First-principles data

Crystal  System  Functional  Remark  Result
an adlayer of iPr-dad on Co/Si-terminated CoSi2(110)  1.62 nm² cell, iPr-dad: 1,4-diisopropyl-1,4-diazabutadiene  optB88-vdW//rev-vdW-DF2  not checked against measurements; a forced packing, past saturation  average adsorption energy per adsorbate at a coverage of 3.1 nm⁻² (negative if bound) -0.82 eV
ligand-dissociation step Rh(cyclo[CH2CHCHCHCHCH])* ⟶ Rh* + cyclo[CH2CHCHCHCHCH]* at the Rh(211) surface  -  harmonic transition-state theory on r²SCAN+rVV10//rev-vdW-DF2  the same calculation in rev-vdW-DF2 missed its lab check on barriers; the slab's lower magnetic state isn't used  log10 k_fwd (s⁻¹) at 200 °C 6.0; log10 k_fwd (s⁻¹) at 300 °C 7.2; log10 k_fwd (s⁻¹) at 400 °C 8.0; base-10 logarithm of the per-site reverse rate constant in s⁻¹ at 300 °C and unit coverages 8.1
amorphous Si3N4 surface with 4.3 NH2 nm⁻² and 4.3 NH nm⁻²  H2 adsorbed on a full inhibitor layer of 1,2,4-triazole (bound by triazole + NH2* → C2H2N3* + NH3; 3.4 per nm²), 1.16 nm² cell  rev-vdW-DF2//r²SCAN+rVV10  r2SCAN+rVV10 missed its lab check on layers' densities and losses; one patch of a glass that a learned potential made; the slab has a lower form  molecular adsorption energy (negative if bound) -0.10 eV
gas-phase reaction TiEt4 → TiEt3 + Et  -  CCSD(T)//PBE0-D3(BJ)  -  bond dissociation enthalpy, ΔH_298 261.6 kJ mol⁻¹
reaction C2H5* + O* → CH3CH* + OH* on the Ni(111) surface  -  rev-vdW-DF2  this method missed its lab check  reaction barrier referenced to the separately adsorbed reactants 1.18 eV
monoclinic Hf0.5Zr0.5O2, space group P21/c, with Ga on 12.5% and Ta on 12.5% of cation sites  stress-free, one quasi-random Hf12Zr12Ga4Ta4O64 cell  LDA  -  mean static relative permittivity at constant strain 19.7; minimum principal value of the static relative permittivity tensor at fixed strain 16.5; intermediate principal static dielectric constant (strain-clamped) 20.5; largest eigenvalue of the static dielectric tensor at fixed strain 22.1
the gas-phase reaction ZrBr3 → ZrBr2 + Br  -  a collision-limit estimate on ωB97M-V//PBE0-D3(BJ)  not checked against measurements; a ground state's spin is unsure  log10(k∞,max/s⁻¹) at 200 °C -30.8; log10(k∞,max/s⁻¹) at 300 °C -22.5; log10(k∞,max/s⁻¹) at 400 °C -16.6
SiMe3(NMe2) adsorbed on bare monoclinic WO3(001)  coverage 0.92 per nm², intact  HSE06-D3//r²SCAN+rVV10  not checked against measurements  adsorption energy (negative if bound) -1.02 eV